{"compound": "FeY2", "space_group": "I4/mcm, No. 140", "method": "PBE", "enthalpy of formation [eV per atom]": 0.09}
{"compound": "HgSe", "space_group": "R-3, No. 148", "expt.": "HgSe (F-43m): formation enthalpy = -10.4 kcal/mol (298 K)", "method": "r2SCAN+rVV10", "enthalpy of formation [eV per atom]": -0.14}